[r2SCAN+D3(BJ)-ATM] O6 Pd2 Zr1 [P-31m, #162], substitutional Ag on the Pd site, on 1 of 6 sublattice sites: computed largest spacing between adjacent energy levels near the Fermi level = 0.285 eV, computed energy separation between the highest filled and lowest empty states = 0.000 eV
[B3PW91] S6 Ti1 Zr2 [P-3m1, #164], neutral Ti monovacancy, 36-site supercell: computed largest spacing between adjacent energy levels near the Fermi level = 0.455 eV, computed energy separation between the highest filled and lowest empty states = 0.000 eV
[rSCAN] NaGaGeS4 [I-4]: computed largest spacing between adjacent energy levels near the Fermi level = 3.311 eV, computed energy separation between the highest filled and lowest empty states = 3.311 eV
[GGA-PBEsol] monoclinic Rb2KYF6: computed largest spacing between adjacent energy levels near the Fermi level = 6.538 eV, computed energy separation between the highest filled and lowest empty states = 6.538 eV
[HISS] Hf4TiSSe9, sheet: computed largest spacing between adjacent energy levels near the Fermi level = 1.483 eV, computed energy separation between the highest filled and lowest empty states = 1.483 eV
[GGA-PBEsol] rock-salt MgSe, substitutional Sb on the Mg site, on 1 of 27 sublattice sites: computed largest spacing between adjacent energy levels near the Fermi level = 2.022 eV, computed energy separation between the highest filled and lowest empty states = 0.000 eV; vs lab value: undoped MgSe (zinc blende, F-43m): band gap = 4.05 eV (300 K)
[GGA-PBEsol] Y2InAlN4 [Pm]: computed largest spacing between adjacent energy levels near the Fermi level = 0.943 eV, computed energy separation between the highest filled and lowest empty states = 0.943 eV
[HSE] Cl2 F12 Pb7 [P-6, #174], neutral Pb monovacancy (next to 7 F), 42-site supercell: computed largest spacing between adjacent energy levels near the Fermi level = 2.782 eV, computed energy separation between the highest filled and lowest empty states = 2.782 eV